Simulation summary

According to CCSD(T)//ωB97X-D3(BJ), electron-induced dipolar dissociation (DD) of an isolated Co(OH) molecule into Co⁺ and [OH]⁻ (remark: not checked against measurements) has a thermochemical threshold energy at 0 K of 9.39 eV.
According to r2SCAN+rVV10, lanthanum-doped wurtzite GaN (41.7% of cation sites) (stress-free, one quasi-random Ga28La20N48 cell, single domain) (remark: not checked against measurements) has an elastic constant C11 of 131 GPa, an elastic constant C12 of 90 GPa, an elastic constant C13 of 92 GPa, an elastic constant C33 of 179 GPa and an elastic constant C44 of 27 GPa.
At the harmonic transition-state theory on rev-vdW-DF2 level, the reaction C2H5* + O* → C2H4* + OH* on Rh(211) (remark: this method missed its lab check on barriers) shows a log10 of the forward rate constant in s⁻¹ (200 °C, per site at unit coverages) of 1.4, a log10 of the forward rate constant in s⁻¹ (300 °C, per site at unit coverages) of 3.3, a log10 of the forward rate constant in s⁻¹ (400 °C, per site at unit coverages) of 4.7 and a log10 of the backward rate constant in s⁻¹ (300 °C, per site at unit coverages) of -1.0.
At the transition-state theory on ωB97M-V//r2SCAN+rVV10 level, tetrakis(tert-butoxo)hafnium adsorbed on a full inhibitor layer of acetylacetone (enol) (bound by Hacac + NH2* → C5H7O2* + NH3; 3.4 per nm²), less one molecule per cell, on a-Si₃N₄ slab terminated by NH₂ (4.3 nm⁻²) and NH (4.3 nm⁻²) (1.16 nm² cell, gas at 10 Pa) (remark: not checked against measurements; crowded by its periodic images; one patch of a glass that a learned potential made; the slab has a lower form; with estimated vibrations) shows a log10 of the equilibrium fractional coverage by the intact molecule, ignoring reactions (250 °C) of -5.0.
At the scalar-relativistic PBE0 level, a neutral Mn atom interacting with a neutral Tc atom in vacuum (lowest electronic state found, relative to the separate atoms) (remark: not checked against measurements) shows an interaction energy (1.2 Å apart) of 32.19 eV, an interaction energy (1.3 Å apart) of 17.47 eV, an interaction energy (1.4 Å apart) of 9.057 eV, an interaction energy (1.5 Å apart) of 4.521 eV, an interaction energy (1.6 Å apart) of 2.297 eV and an interaction energy (1.8 Å apart) of 0.793 eV.
At the r2SCAN+rVV10 level, antipolar Pbca-Hf₀.₅Zr₀.₅O₂ with 6.25% of the host cations replaced by aluminum and 1.56% of the oxygen sites left vacant to compensate (clamped to the polar phase's (111) plane at -1% biaxial strain, in its own lowest orientation, one quasi-random Hf15Zr15Al2O63 cell) shows an effective coordination number of O of 3.4 and a mean bond length of O of 2.113 Å.
According to r2SCAN-D4//ωB97X-D3(BJ), the gas-phase ion-pair formation e⁻ + MoO(NH2)2 → MoO(NH2)⁺ + NH2⁻ + e⁻ (remark: not checked against measurements; a ground state's spin is unsure) has a thermochemical threshold energy at 0 K of 10.60 eV.
According to rev-vdW-DF2, alpha-TiBr₃ (remark: has imaginary modes; open d shells are described poorly without a U) has an energy of a P-1 structure above this one of 0.011 eV/atom.
At the PBEsol level, Hf-Si divacancy in HfSi (Pnma) (remark: the same calculation in r2SCAN missed its lab check on diffusion in compounds) shows an effective formation energy (stoichiometric crystal at 300 °C) of 4.10 eV.
According to scalar-relativistic Hartree-Fock, a neutral Al atom interacting with a neutral Ni atom in vacuum (lowest electronic state found, relative to the separate atoms) (remark: not checked against measurements) has an interaction energy (0.2 Å apart) of 6967.1 eV, an interaction energy (0.25 Å apart) of 4446.5 eV, an interaction energy (0.3 Å apart) of 2903.9 eV, an interaction energy (0.35 Å apart) of 1959.0 eV, an interaction energy (0.4 Å apart) of 1370.4 eV and an interaction energy (0.45 Å apart) of 984.6 eV.
At the r2SCAN+rVV10 level, a free-standing (112) film of 5 cation layers cut from tetragonal (P42/nmc) HfO2 (indexed on a 3.6 × 3.6 × 5.2 Å cell, bare, held to its symmetry) (remark: not checked against measurements; keeps its phase only while its symmetry is held) shows a surface energy (mean of both faces) of 2.15 J/m2, an energy relative to the bulk monoclinic (P21/c) phase of 1103.1 meV per cation, an energy above the lowest structure found for this film of 88 meV per cation and a magnitude of the difference between its faces' vacuum levels of 0.00 eV.
According to optB88-vdW//rev-vdW-DF2, the surface reaction H₂(ad) → 2 H(ad) on Ir(111) with coadsorbed CH₂CHCH₂ (2.9 nm⁻²) (1.03 nm² cell) (remark: the same calculation in rev-vdW-DF2 missed its lab check on clean surfaces' barriers; the saddle is mainly another motion than the bond's breaking) has an activation barrier from the adsorbed reactant of 0.15 eV, a reverse activation barrier from the separately adsorbed products of 0.99 eV and an energy of the transition state relative to the gas-phase reactant of 0.05 eV.
According to HSE06 on r2SCAN geometries, an O atom (bonded to 1 In and 3 Zn; 3.31 Å from the defect) at an O vacancy (charge 0; the missing O was bonded to 4 Zn; nearest metals Zn at 1.5 Å, Zn at 1.9 Å, Zn at 2.2 Å, Zn at 2.3 Å and Zn at 3.3 Å) in amorphous In-Zn mixed oxide with a molar In-to-Zn ratio of 1:3 (remark: such values missed their lab check; a learned potential made the glass; includes a lasting rearrangement of the glass) has a quadrupole coupling C_Q of ¹⁷O of 2.82 MHz.
According to r2SCAN+rVV10, one He atom in BPSG (Si₂₈B₆P₄O₇₅ model, Si:B:P = 14:3:2) (at one cell's bottleneck, in a ring of 5 Si, 3 B, 1 P and 9 O atoms, centred 1.91 Å from the nearest atom of the undisturbed glass, closest contact He to B 2.22 Å, at the transition state) (remark: the glass is a bond-switching model) has a Bader charge of He of -0.02 e, a largest displacement of an atom of the glass of 0.41 Å and a strain energy of the glass of 0.12 eV.
At the r2SCAN + Boltzmann transport with a constant mean free path level, La₃MgBi₅ (P6₃/mcm) (r2SCAN structure) (remark: not checked against measurements; without dispersion, so weakly bound layers or chains may lie too far apart) shows a transverse orbital magnetoresistance Δρ/ρ (averaged over three axes, with field times mean free path at 100 T nm) of 6.5 %, a transverse orbital magnetoresistance Δρ/ρ (averaged over three axes, with field times mean free path at 1000 T nm) of 96 %, a longitudinal orbital magnetoresistance Δρ/ρ (averaged over three axes, with field times mean free path at 100 T nm) of 2.6 % and a longitudinal orbital magnetoresistance Δρ/ρ (averaged over three axes, with field times mean free path at 1000 T nm) of 27 %.
At the LAK on r2SCAN geometries level, a Zn atom (neighbours O at 1.94, 1.96 and 1.97 Å; nearest metal Ga at 2.81 Å; 2.0 Å from the defect) at an O vacancy (charge +1; the missing O was bonded to 1 In, 1 Ga and 1 Zn; nearest metals Ga at 1.5 Å, Zn at 2.0 Å, In at 2.4 Å, Zn at 3.0 Å and In at 3.6 Å) in amorphous InGaZnO4 of low density (5.24 g/cm³) (remark: a learned potential made the glass; this form is never the stable one in HSE06) shows a net s spin on the atom (in its PAW sphere) of 0.026 electrons, a net p spin on the atom (in its PAW sphere) of 0.034 electrons and a net d spin on the atom (in its PAW sphere) of 0.023 electrons.